First-principles data

- PtSiCSn (R3m): rev-vdW-DF2 formation energy per atom 0.16 eV/atom
- Hf2TiC2N (I4mm, #107): MACE-MPA-0 (machine-learned potential) formation energy per atom -1.27 eV/atom
- Ag2HfBaSb4 (P4mm, #99): DFT-PBEsol formation energy per atom -0.34 eV/atom
- filled skutterudite Fe4DyP12: DFT-PBE formation energy per atom -0.61 eV/atom